Simulation summary

[HSE06 ΔSCF on r2SCAN geometries] alpha-SnO (space group P4/nmm), K on Sn's site next to interstitial H, charge 0, atom: K with 4 O at 2.60 to 2.79 Å, part of the defect (remark: such values missed their lab check, which had only other elements): core-level K 2p binding-energy shift (relative to K on Sn's site at charge -1) = 0.48 eV